First-principles data

formula & symmetry & theory & result \\
\hline
Zr$_{8}$FeRh$_{3}$ & C222, No. 21 & r2SCAN & bulk elastic modulus 121 GPa \\
La2Pt4CuSi3 & P-4m2 & r2SCAN & total DOS at the Fermi energy calculated with SOC 0.43 per eV per atom; atomisation energy per atom including spin-orbit effects 5.68 eV per atom \\